Crystal, Symmetry, System, Functional, Remark, Result
GaN, -, "nitrogen-site vacancy adjacent to a manganese dopant on a gallium site (V_N–Mn_Ga), charge 0, spin 5/2, about Cs symmetry, nucleus: Ga with 4 N at 1.92 to 1.97 Å, 3.25 Å from the atom with the most spin, mean of 2 alike", hybrid DFT (HSE06), the isotropic part lacks core polarization, isotropic ⁶⁹Ga hyperfine coupling a 7.88 MHz; axial ⁶⁹Ga hyperfine coupling b (A∥ = a + 2b) 0.67 MHz
aminated monoclinic HfO2(001) with 3.8 bridging NH2 and 3.8 bridging OH per nm², -, "band of the symmetric N-H stretch of NH2 bonded to two Hf (2 modes per cell) at the reacting site before the step N-H* + MoO2Cl2 → N-MoO2Cl* + HCl, 1.1 nm² supercell", DFT (PBEsol), -, mean length of the stretching bonds 1.024 Å
cubic SrTiO3 (Pm-3m) with a 12.5% Nb fraction on the Ti sublattice (2.1×10²¹ cm⁻³), -, "neutral dopants in a periodic supercell, undoped r2SCAN lattice parameters, without SOC", DFT (r2SCAN), not checked against measurements; forms that distort the whole host were lower, Fermi level above the conduction band edge (undoped host with as many electrons in rigid bands) 0.220 eV; density of states at the Fermi level (undoped host with as many electrons in rigid bands) 1.6e+22 per eV per cm³
entrance-channel complex of the gas-phase ScHBr2 + BH3 → ScH2Br + BH2Br exchange reaction, -, calculated as a singlet, PW6B95-D3(BJ)//ωB97X-D3(BJ), not checked against measurements, enthalpy at 298 K relative to the separated reactants -249.0 kJ/mol
short-circuited Mo(110)/ZrO2(001)/Mo(110) capacitor with a polar Pca2_1 film, -, "8 cation planes thick, bcc Mo strained to fit the film, abrupt single-domain model, polarization counted from cubic fluorite, with 1 O removed for each outermost cation at its top interface, polarized away from the top interface", PBEsol on r2SCAN+rVV10 geometries, not checked against measurements; an energy is sensitive to the k-mesh; includes any change in the interface's reconstruction, "energy change from the stoichiometric interface (relative to O2 at 0 K, uncorrected) 4.29 eV per O removed"
α-quartz SiO2, P3221, "zirconium dopant on a silicon site adjacent to a sulfur dopant on an oxygen site (Zr_Si–S_O), charge +3, spin 1/2, about C1 symmetry, nucleus: O with 2 Si at 1.59 to 1.64 Å, 3.88 Å from the atom with the most spin", hybrid DFT (HSE06), -, principal ¹⁷O hyperfine value (smallest in size) -2.43 MHz; principal ¹⁷O hyperfine value (middle in size) -2.53 MHz; principal ¹⁷O hyperfine value (largest in size) -4.61 MHz; core-polarization part of the isotropic ¹⁷O hyperfine coupling 0.38 MHz
"hydroxylated α-Al2O3(0001), with 15.3 bridging OH per nm², then modified (OH replaced by Cl: 15.3 per nm²)", -, "recoil ejection of Al2Cl5 from the surface, Al2Cl5 with 2 Al-Cl bonds to the surface given a translational kick straight out along the normal, its Al starting 1.71 Å under the highest atom, in a 1.37 nm² cell at 0 K", DFT (r2SCAN), not checked against measurements, frozen-atom removal energy (to take neutral Al2Cl5 far away with every atom frozen) 4.88 eV
perovskite-type SrTiO3/SrZrO3 superlattice with (001) interfaces, -, "(3,1) stacking, σ = 0, Pc, pseudocubic setting, a ≤ b", DFT (LDA), not checked against measurements; its symmetry isn't settled; omits the quantum motion that keeps real SrTiO3 non-polar, mean polar displacement of Ti along a 0.060 Å; mean polar displacement of Ti along b 0.060 Å; mean polar displacement of Ti along c 0.006 Å
β-Si3N4(0001) with 6.0 NH2/nm² and 6.0 NH/nm², -, "band of the symmetric Ru-C stretch of C bonded to O and Ru (one mode per cell) at the reacting site after the step Ru(chd)(CO)3 → Ru(chd)(CO)2* + CO (chd = 1,3-cyclohexadiene), 1.5 nm² supercell", DFT (PBEsol), "such values missed their lab check in r2SCAN+rVV10; the product may have lower forms; less sure, as it couples to atoms that were held", harmonic wavenumber 503 cm-1
"initially bare Si0.5Ge0.5(100), with buckled dimers (p(2×2)), after adsorbing 4.9 Cl per nm²", -, "removal of one surface atom as GeCl(g), 1.23 nm² cell", RPBE//r2SCAN+rVV10, not checked against measurements; an upper bound; one random arrangement of the alloy, "removal energy (at the easiest site found, with any ligands taken from the surface) 3.68 eV"
hydroxylated monoclinic ZrO2(-111) surface (4.5 bridging OH/nm²), -, "N atom (in C9H17N2O3Zr; bonded to 2 C and Zr, and to Zr of the surface; one of 2 alike) of the adsorbed product of the step O-Zr(C5H5)(NMe2)2* + O3 → O-Zr(C5H5)(NMe2)(NMeCH2-OOOH)* (earlier: ZrCp(NMe2)3 binds at O-H and loses NMe2 as HNMe2), surface coverage 0.75 nm⁻²", r2SCAN on r2SCAN+rVV10 geometries, the product may have lower forms, "Bader charge of N (ground state) -1.33 e; Bader charge of N (with the core hole, counting its charge) -1.23 e; adsorbate's gain of Bader electrons with the core hole (which overstates the charge transfer) 0.23; range of the initial-state N 1s shifts over the like atoms (highest less lowest) 0.08 eV"
"NbI5 + CH3CH(CH3)OH → Nb(CH3CH(CH3)O)I4 + HI (protonolysis, gas phase)", -, -, PBE0-D3(BJ)//ωB97X-D3(BJ), the same calculation in ωB97M-V missed its lab check on activation energies, "activation enthalpy at 298 K (from separated reactants, singlet path) -4.4 kJ/mol"
gaseous IrMeCl, -, name: chloro(methyl)iridium, G0W0@ωB97X-D3(BJ)//ωB97X-D3(BJ), not checked against measurements; a ground state's spin is unsure, "binding energy of occupied level 13 (counted from the highest, with levels of like energy grouped) 15.2 eV; binding energy of occupied level 14 (counted from the highest, with levels of like energy grouped) 15.5 eV; binding energy of occupied level 15 (counted from the highest, with levels of like energy grouped) 23.0 eV; binding energy of occupied level 16 (counted from the highest, with levels of like energy grouped) 24.3 eV"
cubic Y2O3, Ia-3, "chlorine dopant on an oxygen site (Cl_O), spin state with total moment 0 μB for defect charge +1 and 1 μB for defect charge 0", HISS + one-dimensional multiphonon theory with HSE06 coupling, "from an extrapolated curve; near or past the s-wave limit, so it only shows fast capture; such values missed their lab check badly, and real capture can be far faster", direct multiphonon capture cross-section at 300 K (electron capture at charge +1) 1.9e-13 cm²
triply Ge-backbonded Ge dangling-bond defect with additional H close to where GeO2 meets the (001) face of germanium, -, "z = 1.4 Å into Ge, with z = 0 at interface 2", HISS, one site in one model; a lower structure may be missing; not checked against measurements, passivation reaction energy (negative if exothermic) exchanging atoms with H2 molecules (Fermi level at mid-gap of Ge) -0.58 eV
a bilayer of PtSSe (Se-Pt-S from the bottom) on HfS2 midway between AbC AbC and AbC BcA stacking, -, "sites lettered from the bottom, anions in capitals, strained to a common lattice", HSE06-D3(BJ) on r2SCAN+rVV10 geometries, not checked against measurements, electrostatic potential step (vacuum above minus below) -776.9 mV
β-Ga2O3, C2/m, "indium dopant on a gallium site adjacent to an iron dopant on a gallium site (In_Ga–Fe_Ga), charge 0, spin 5/2, on the Ga site with 6 O at a mean 2.00 Å and the Ga site with 6 O at a mean 2.00 Å, about C1 symmetry, nucleus: O with 2 Ga at 1.84 Å and 1 Fe at 1.97 Å, 1.97 Å from the atom with the most spin", PBEsol on HSE06 geometries, -, isotropic ¹⁷O hyperfine coupling a -17.1 MHz; axial ¹⁷O hyperfine coupling b (A∥ = a + 2b) -1.49 MHz; quadrupole coupling eQVzz/h of ¹⁷O 5.61 MHz; net spin on the atom (in its Voronoi cell) 0.139 electrons
rutile GeO2, P42/mnm, "germanium-site vacancy adjacent to an antimony dopant on a germanium site (V_Ge–Sb_Ge), lowest-energy structure taken separately for each charge", hybrid DFT (HSE06), the supercell may bias an open shell's anisotropy; not checked against measurements, "change in formation energy at a hydrostatic volume change of -1.5% (charge -2, Fermi level at the valence band top) 281 meV; change in formation energy at a hydrostatic volume change of +1.5% (charge -2, Fermi level at the valence band top) -286 meV; change in formation energy at -2% biaxial strain in the (001) plane (charge -2, Fermi level at the valence band top) 676 meV; change in formation energy at +2% biaxial strain in the (001) plane (charge -2, Fermi level at the valence band top) -646 meV; change in formation energy at -1% strain under uniaxial stress along [100] in the most favourable orientation (charge -2, Fermi level at the valence band top) 89 meV; change in formation energy at +1% strain under uniaxial stress along [100] in the most favourable orientation (charge -2, Fermi level at the valence band top) -94 meV"
HfSiO4, I41/amd, "helium interstitial defect (He_i), at the lowest point of the migration energy curve", hybrid DFT (HSE06), not checked against measurements, relaxation volume (charge 0) 2.5 Å³
gas-phase addition of N2H4 to RuOF4 to form Ru(NH2NH)(OH)F4, -, -, r2SCAN-D4//ωB97X-D3(BJ), not checked against measurements; spin-contaminated, reaction enthalpy at 298 K -217.8 kJ/mol
non-crystalline In2O3, -, "In atom (bonded to 6 O; 3.66 Å from the defect) at interstitial H (charge -1; as H on metal; nearest metals In at 1.7 Å, In at 3.1 Å, In at 3.1 Å, In at 3.2 Å and In at 3.5 Å)", LAK on r2SCAN geometries, "such values missed their lab check, which had only other elements; a learned potential made the glass; usually not the lowest form at this charge; includes a lasting rearrangement of the glass", quadrupole coupling C_Q of ¹¹⁵In 172 MHz
(011)-twinned MnP-type NiSi with Si replaced by W at the twin boundary, -, solute concentration per unit boundary area: 1.51 nm⁻², RPBE, not checked against measurements, segregation energy from the same sort of site in bulk NiSi (negative if bound) (most stable site) -0.05 eV
"Nb(110) surface carrying 4.3 adsorbed oxygen atoms per nm², with no termination before adsorption", -, "reaction 1/2 O2(g) → O(surface), surface unit cell of 0.92 nm²", RPBE//r2SCAN+rVV10, r2SCAN+rVV10 missed its lab check, mean reaction energy (from zero up to this coverage) -4.51 eV; mean reaction energy (from 3.3 per nm² up to this coverage) -4.47 eV
sinoite (Si2N2O), -, "boron dopant on a silicon site adjacent to an aluminum dopant on a silicon site (B_Si–Al_Si), charge -1, spin 1/2, about C1 symmetry, nucleus: O with 2 Si at 1.62 to 1.63 Å, 2.72 Å from the atom with the most spin", hybrid DFT (HSE06), -, isotropic ¹⁷O hyperfine coupling a -1.90 MHz; axial ¹⁷O hyperfine coupling b (A∥ = a + 2b) -3.56 MHz; quadrupole coupling eQVzz/h of ¹⁷O -5.52 MHz; field-gradient asymmetry η 0.02; net spin on the atom (in its Voronoi cell) 0.018 electrons; net p spin on the atom (in its PAW sphere) 0.016 electrons